Within DFT (PBEsol), SnSiO4 (Cmmm) is found to have a volume of 9.9 Å³ per atom.

Within DFT (PBE), MnFeCo3Ni3 (R-3m) ((0001)-plane biaxial strain: -0.8%) is found to have a density of states within about 0.2 eV of the Fermi level of 1.182 states/eV per atom, a spin polarisation near the Fermi level of -6.18 % and a largest spin moment on one atom of 2.698 μB.